Computed values

At the vdW-DF2 level, HfTiWC in P-6m2 (remark: doubtful: it includes the strain energy of another functional's geometry) shows a formation energy from the elements of -0.2 eV/atom.
At the PET-MAD-S 1.6 (machine-learned potential) level, In4PAsSb2 in R3m shows a Voigt–Reuss–Hill shear modulus of 22.36 GPa, a VRH Young's modulus of 58.37 GPa, a C11 of 82.79 GPa, a C12 of 33.75 GPa, a C13 of 30.71 GPa and a C33 of 94.56 GPa.
According to HSE06@PBE, anticotunnite Li2S has a calculated minimum direct band gap of 5.117 eV.
At the DFT-PBE level, cubic Ag3Zn in Pm-3m, #221 shows a mean carrier speed at the Fermi energy of 11.84 10⁵ m/s.
According to DFT-PBEsol, monoclinic Sr2HfRuO6 in C2/m, #12 (+3% biaxial strain in the (001) plane) has a net magnetic moment μ of 0.2 μB per atom.
At the MACE-MPA-0+D3(BJ) (machine-learned potential) level, tetragonal Sr2PbZrO6 in P4/mmm, #123 (at 4.5 GPa) shows a volume of 14 Å^3/atom.
At the DFT-PBEsol level, monoclinic CaMgZn4As4 in P2/m, #10 (+0.75% shear strain between [100] and [010]) shows a lowest optical-branch frequency at the BZ center (negative for an imaginary mode) of 59.60 cm^-1.
At the DFT-r2SCAN level, monoclinic TaW in P2/m, #10 (+1% uniaxial strain along [100]) shows an a of 2.843 Å, a cell length b of 4.544 Å, a c of 10.47 Å, a density of 17.97 g/cm³, a mean nearest-neighbor separation of 2.747 Å and a min. Ta–1NN distance of 2.737 Å.
According to DFT-r2SCAN, hexagonal CdS in P63mc, #186 has a lowest optical-branch frequency at the BZ center (negative for an imaginary mode) of 33.42 cm^-1.
At the DFT-PBE level, TiNbRuAl in F-43m (at 10 GPa) shows an electronic DOS in a window of about ±0.2 eV centered on the Fermi energy of 1.225 states/eV per atom and a mean carrier speed at the Fermi energy of 2.592 10⁵ m/s.
According to DFT-PBE, cubic KI in Fm-3m, #225 has a density of 2.978 g/cm³, a mean nearest-neighbor separation of 3.591 Å, an a of 7.181 Å and a mean distance d_avg of the 6 nearest atoms from the I site of 3.591 Å. Experimentally, KI (Fm-3m) has a density of 3.13 g/cm³ (B1) and a = 7.066 Å (cubic).
At the DFT-PBE level, monoclinic MoCrB8 in C2/m, #12 (at 3 GPa) shows a longest Mo–neighbour distance in the first coordination sphere of 2.304 Å and a volumetric change of -1.089 %.
According to DFT-PBEsol, tetragonal PdO2 in I41/amd, #141 has an electronic DOS in a window of about ±0.2 eV centered on the Fermi energy of 0.563 states/eV per atom.
At the DFT-r2SCAN level, tetragonal YScN2 in P4/mmm, #123 shows a volume of 13 Å^3/atom.
According to DFT (LDA), orthorhombic Zn3SeTe2 in Imm2, #44 (remark: without LO-TO splitting) has a maximum zone-center phonon frequency (no LO-TO splitting) of 225 cm^-1.
According to DFT-PBEsol, rhombohedral MgZnSe2 in R3m, #160 has a m_e* of 0.13 m_e.
At the MACE-MPA-0 (machine-learned potential) level, tetragonal Cd2HfSnO6 in P4/mmm, #123 (remark: without LO-TO splitting) shows a maximum zone-center phonon frequency (no LO-TO splitting) of 779 cm^-1.
At the HSE06@PBE level, tetragonal PtZnO2 in P4/nmm, #129 (-1.5% biaxial strain in the (001) plane) shows a calculated minimum direct band gap of 2.306 eV.
According to GFN1-xTB (tight binding), BeTe in Fm-3m has a volume of 17 Å^3/atom.
According to RPBE, marcasite-type OsAs2 has a Voigt–Reuss–Hill shear modulus of 112.0 GPa, a VRH Young's modulus of 268.6 GPa, a Poisson's ratio from the Hill-averaged bulk and shear moduli of 0.199, a longitudinal acoustic velocity (polycrystalline average) of 5.359 km s⁻¹ and a transverse wave speed c_T in a polycrystalline solid of 3.285 km s⁻¹.
According to DFT-PBE, rhombohedral Rh2O3 in R-3c, #167 (+1.6% biaxial strain in the (0001) plane) (remark: without LO-TO splitting) has a maximum zone-center phonon frequency (no LO-TO splitting) of 572 cm^-1.
According to PET-OMAD-S (machine-learned potential), rhombohedral Hf5CN4 in R-3m, #166 (+2% biaxial strain in the (0001) plane) has a strain energy of 12.76 meV/atom and a mean biaxial stress (tension positive) of 8.467 GPa.
At the DFT-r2SCAN level, trigonal Ta3Nb5N8 in P3m1, #156 (+1% uniaxial strain along [0001]) shows an average lateral strain of -0.165 %.
At the DFT-PBE level, SnGeSi6 in P3m1 shows an a of 3.971 Å, a c of 13.18 Å, a density of 3.321 g/cm³ and a mean nearest-neighbor separation of 2.409 Å.